{"compound": "ordered Hf0.5Zr0.5O2(001) slab", "space_group": "P21/c", "system": "10.8 Å film", "method": "PBE", "mean nearest-neighbor separation [Å]": 2.023, "slab thickness between the outermost nuclei [Å]": 9.652, "shortest interatomic distance [Å]": 1.960}
{"compound": "chalcopyrite AgInS2", "space_group": "I-42d", "system": "(110) surface, 8.2 Å film", "method": "PBEsol", "mean nearest-neighbor separation [Å]": 2.431, "slab thickness between the outermost nuclei [Å]": 7.025, "shortest interatomic distance [Å]": 2.368}
{"compound": "Mg3Au", "system": "(0001) film, about 13 Å thick, with Hg for the outermost Mg", "method": "PBE", "mean nearest-neighbor separation [Å]": 2.776, "out-of-plane distance between the outermost atoms [Å]": 11.89, "d_NN between a substituted site and the rest of the film [Å]": 2.979}
{"compound": "FeW3(110) slab", "space_group": "Fm-3m", "system": "6.5 Å film", "method": "PBEsol", "mean nearest-neighbor separation [Å]": 2.601, "slab thickness between the outermost nuclei [Å]": 4.287, "shortest interatomic distance [Å]": 2.570}
{"compound": "zinc-blende BP(110) slab", "space_group": "F-43m", "system": "16.0 Å film", "method": "PBEsol", "mean nearest-neighbor separation [Å]": 1.937, "slab thickness between the outermost nuclei [Å]": 14.65, "shortest interatomic distance [Å]": 1.888}
{"compound": "Fe3Co", "system": "(010) film, about 8 Å thick ({110} on the underlying cubic axes), with Mn for the outermost Co", "method": "PBE", "mean nearest-neighbor separation [Å]": 2.430, "out-of-plane distance between the outermost atoms [Å]": 6.119, "d_NN between a substituted site and the rest of the film [Å]": 2.497}
{"compound": "CsCl-type BeNi(110) slab", "system": "5.5 Å film", "method": "PBEsol", "mean nearest-neighbor separation [Å]": 2.212, "slab thickness between the outermost nuclei [Å]": 3.669, "shortest interatomic distance [Å]": 2.185}
{"compound": "TaTiRu2(110) slab", "space_group": "P4/mmm", "system": "6.6 Å film", "method": "PBE", "mean nearest-neighbor separation [Å]": 2.660, "slab thickness between the outermost nuclei [Å]": 4.490, "shortest interatomic distance [Å]": 2.612}
{"compound": "CoNiGeSi(010) slab", "space_group": "Pmn21", "system": "15.9 Å film", "method": "PBE", "mean nearest-neighbor separation [Å]": 2.315, "slab thickness between the outermost nuclei [Å]": 15.17, "shortest interatomic distance [Å]": 2.263}
{"compound": "NbSiC2", "space_group": "P63mc", "system": "(11-20) surface, 6.4 Å film", "method": "PBEsol", "mean nearest-neighbor separation [Å]": 1.877, "slab thickness between the outermost nuclei [Å]": 4.641, "shortest interatomic distance [Å]": 1.780}
{"compound": "ZrGeTe(100) slab", "space_group": "P4/nmm", "system": "11.6 Å film", "method": "PBEsol", "mean nearest-neighbor separation [Å]": 2.801, "slab thickness between the outermost nuclei [Å]": 9.966, "shortest interatomic distance [Å]": 2.641}
{"compound": "TaVO5(010) slab", "space_group": "P21/m", "system": "3.7 Å film", "method": "PBEsol", "mean nearest-neighbor separation [Å]": 1.766, "slab thickness between the outermost nuclei [Å]": 2.206, "shortest interatomic distance [Å]": 1.630}
{"compound": "Ga2AsSb", "space_group": "P3m1", "system": "(11-20) surface, 8.4 Å film", "method": "PBE", "mean nearest-neighbor separation [Å]": 2.517, "slab thickness between the outermost nuclei [Å]": 7.207, "shortest interatomic distance [Å]": 2.443}
{"compound": "Au3Mg2(0001) slab", "space_group": "P-3m1", "system": "16.8 Å film", "method": "PBEsol", "mean nearest-neighbor separation [Å]": 2.704, "slab thickness between the outermost nuclei [Å]": 14.55, "shortest interatomic distance [Å]": 2.658}
{"compound": "Co3Ir(0001) slab", "space_group": "P63/mmc", "system": "8.2 Å film", "method": "PBE", "mean nearest-neighbor separation [Å]": 2.484, "slab thickness between the outermost nuclei [Å]": 6.170, "shortest interatomic distance [Å]": 2.468}
{"compound": "Co3Pd2", "system": "(001) film, about 8 Å thick ({210} on the underlying cubic axes), with Ag for the outermost Pd", "method": "PBEsol", "mean nearest-neighbor separation [Å]": 2.449, "out-of-plane distance between the outermost atoms [Å]": 7.592, "d_NN between a substituted site and the rest of the film [Å]": 2.624}
{"compound": "BN", "space_group": "Fmm2", "system": "sheet, 4 layers", "method": "rev-vdW-DF2", "mean nearest-neighbor separation [Å]": 1.449, "out-of-plane distance between the outermost atoms [Å]": 9.913, "average interlayer distance d [Å]": 3.304}
{"compound": "Ni2InBi(100) slab", "space_group": "Pmn21", "system": "8.0 Å film", "method": "PBEsol", "mean nearest-neighbor separation [Å]": 2.546, "slab thickness between the outermost nuclei [Å]": 6.333, "shortest interatomic distance [Å]": 2.471}
{"compound": "CoCu(11-20) slab", "space_group": "P-6m2", "system": "7.4 Å film", "method": "PBEsol", "mean nearest-neighbor separation [Å]": 2.365, "slab thickness between the outermost nuclei [Å]": 6.150, "shortest interatomic distance [Å]": 2.299}
{"compound": "AlNbAs2Br2", "space_group": "Pm", "system": "sheet, 2 layers", "method": "PBE+D3(BJ)", "mean nearest-neighbor separation [Å]": 2.526, "out-of-plane distance between the outermost atoms [Å]": 9.632, "average interlayer distance d [Å]": 6.256}
{"compound": "InGa2N3(010) slab", "space_group": "Cm", "system": "15.0 Å film", "method": "PBE", "mean nearest-neighbor separation [Å]": 1.977, "slab thickness between the outermost nuclei [Å]": 13.44, "shortest interatomic distance [Å]": 1.867}
{"compound": "TiSi2", "system": "(001) film, about 9 Å thick, with Zr for the outermost Ti", "method": "PBE", "mean nearest-neighbor separation [Å]": 2.564, "out-of-plane distance between the outermost atoms [Å]": 6.865, "d_NN between a substituted site and the rest of the film [Å]": 2.736}
{"compound": "CoAl(11-20) slab", "space_group": "R-3m", "system": "5.4 Å film", "method": "PBEsol", "mean nearest-neighbor separation [Å]": 2.395, "slab thickness between the outermost nuclei [Å]": 4.232, "shortest interatomic distance [Å]": 2.328}
{"compound": "Hf2ZrSe4Te2", "space_group": "C2/m", "system": "sheet, 1 layer", "method": "PBE+D3(BJ)", "mean nearest-neighbor separation [Å]": 2.713, "out-of-plane distance between the outermost atoms [Å]": 3.646, "unit-cell edge length a [Å]": 3.792, "b-axis length [Å]": 19.75}